Simulation summary

Q: What does RPBE on r²SCAN+rVV10 geometries give for the Ru(0001)/w-Al$_{0.67}$Sc$_{0.33}$N(0001)/Ru(0001) junction in short circuit (8 cation planes thick, ordered alloy with zigzag chains of the rarer cation, hcp Ru strained to fit the film, abrupt single-domain model, with 1/3 N added for each outermost cation at its top interface, polarized away from the top interface) (remark: not checked against measurements)?
A: The shift of the top interface's electron barrier from the stoichiometric interface's is 0.50 eV.

Task: estimate the TASK on r²SCAN+rVV10 geometries result for an MFM capacitor at V = 0 (film: Pca21 Hf$_{0.5}$Zr$_{0.5}$O$_{2}$ (001), both electrodes: TiN (111) with Ti termination) (8 cation planes thick, ordered alloy, rock-salt TiN strained to fit the film, abrupt single-domain model, polarization counted from cubic fluorite, with 1/2 O removed and 1/2 F added for each outermost cation at its top interface, polarized toward the top interface) (remark: not checked against measurements; the reference film became distorted at an interface).
Answer: shift of the top interface's electron barrier from the stoichiometric interface's 0.44 eV

Q: What does LDA on r²SCAN+rVV10 geometries give for ferroelectric orthorhombic (Pca2_1) Hf$_{0.5}$Zr$_{0.5}$O$_{2}$(111) sandwiched between short-circuited Pt(111) electrodes (6 cation planes thick, ordered alloy, fcc Pt strained to fit the film, abrupt single-domain model, polarization counted from cubic fluorite, with 1/2 O added and 1/2 H added for each outermost cation at its top interface, polarized toward the top interface) (remark: not checked against measurements; an electrode reconstructed; an electrode reconstructed in the reference capacitor)?
A: The shift of the top interface's electron barrier from the stoichiometric interface's is 0.34 eV.

Task: estimate the PBEsol on r²SCAN+rVV10 geometries result for a short-circuited metal-insulator-metal stack (metal: Pt(111), insulator: wurtzite Al$_{0.67}$Sc$_{0.33}$N(0001)) (8 cation planes thick, ordered alloy with zigzag chains of the rarer cation, fcc Pt strained to fit the film, abrupt single-domain model, with 1 N removed and 1 O added for each outermost cation at its top interface, polarized away from the top interface) (remark: not checked against measurements).
Answer: shift of the top interface's electron barrier from the stoichiometric interface's -0.03 eV

Task: estimate the r²SCAN+rVV10 result for an MFM capacitor at V = 0 (film: Pca21 ZrO$_{2}$ (001), both electrodes: TiN (111) with Ti termination) (8 cation planes thick, rock-salt TiN strained to fit the film, abrupt single-domain model, polarization counted from cubic fluorite, with 1/2 O removed for each outermost cation at its top interface, polarized away from the top interface) (remark: not checked against measurements; a band edge is near the Fermi level in r2SCAN+rVV10, so carriers may spill into the film in the reference capacitor; electrons in the film probably pin an interface's barrier in the reference capacitor).
Answer: shift of the top interface's electron barrier from the stoichiometric interface's 0.00 eV

Q: What does RPBE on r²SCAN+rVV10 geometries give for a shorted capacitor of polar (Pca21) Hf0.5Zr0.5O2 (001) between W(110) electrodes (8 cation planes thick, ordered alloy, bcc W strained to fit the film, abrupt single-domain model, polarization counted from cubic fluorite, with 1/2 N added for each outermost cation at its top interface, polarized toward the top interface) (remark: not checked against measurements)?
A: The shift of the top interface's electron barrier from the stoichiometric interface's is -0.06 eV.

Q: What does PBEsol on r²SCAN+rVV10 geometries give for ferroelectric orthorhombic (Pca2_1) Hf$_{0.5}$Zr$_{0.5}$O$_{2}$(111) sandwiched between short-circuited Ir(111) electrodes (6 cation planes thick, ordered alloy, fcc Ir strained to fit the film, abrupt single-domain model, polarization counted from cubic fluorite, with 1/2 F added for each outermost cation at its top interface, polarized away from the top interface) (remark: not checked against measurements)?
A: The shift of the top interface's electron barrier from the stoichiometric interface's is 0.20 eV.

Task: estimate the RPBE on r²SCAN+rVV10 geometries result for a shorted capacitor of polar (Pca21) Hf0.5Zr0.5O2 (111) between Ru(0001) electrodes (6 cation planes thick, ordered alloy, hcp Ru strained to fit the film, abrupt single-domain model, polarization counted from cubic fluorite, with Mg in place of all the outermost cations and 1 O removed for each outermost cation at its top interface, polarized away from the top interface) (remark: not checked against measurements).
Answer: shift of the top interface's electron barrier from the stoichiometric interface's 1.02 eV

Q: What does PBEsol on r²SCAN+rVV10 geometries give for a short-circuited TiN(111)/Al$_{0.67}$Sc$_{0.33}$N(0001)/TiN(111) capacitor with a wurtzite film and Ti-terminated electrodes (8 cation planes thick, ordered alloy with zigzag chains of the rarer cation, rock-salt TiN strained to fit the film, single domain, with Si in place of all the outermost cations at its top interface, polarized away from the top interface) (remark: not checked against measurements; the electrode is strained by up to 5.6%; an interface reacted; carriers spilled into the film in r2SCAN+rVV10, so barriers and fields reflect a pinned band edge, not the interface)?
A: The shift of the top interface's electron barrier from the stoichiometric interface's is -1.02 eV.